DFT results

the [Sn(C6H4O2)2(H2O)2] species in an aqueous medium (octahedral, singlet, ligand bound by 4 phenolic O; ligand, in any protonation state: catecholate) was studied in B3LYP-D4/C-PCM with 12 explicit outer waters, where its mean Sn–O bond length to the ligand's phenol group equals 2.066 angstrom, its d_avg(Sn–OH₂) equals 2.142 angstrom, its count of donated hydrogen bonds to outer-sphere water equals 4 and its number of hydrogen bonds accepted from outer-sphere water molecules equals 4.